Formula; Symmetry; Case; Theory; net magnetic moment μ [μB/atom]
Mn₂FePb; P4/mmm; -; PBEsol+SOC; 2.00
SrRu₃Ga₂; P6/mmm; -; SCAN+rVV10; 0.46
FeNiP; P6̄2m; under +5.4% shear between [112̄0] and [0001]; r2SCAN+rVV10; 0.72
GaCoF₆; R3̄; -; HLE17; 0.50